Computed values

Formula; System; Theory; Remark; dTS(H–O) of the bond formed in the reaction [Å]; dTS(Si–O) of the bond formed in the reaction [Å]; dTS(O–H) of the bond cleaved in the reaction [Å]; dTS(Si–O) of the bond cleaved in the reaction [Å]; Lower bound on ν_imag of the transition state [cm^-1]
SiOCH, modeled as methylated amorphous SiO2 with 2.8 Si-CH3 and 1.4 OH per nm²; reaction O-H* + Si(OH)(OtBu)3 → O-Si(OtBu)3* + H2O (Si(OH)(OtBu)3 = tris(tert-butoxy)(hydroxy)silane), simulation cell cross-section 1.45 nm²; r2SCAN+rVV10; "one patch of a glass that a learned potential made; the slab may have a lower form"; 0.99; 2.50; 1.99; 1.76; 108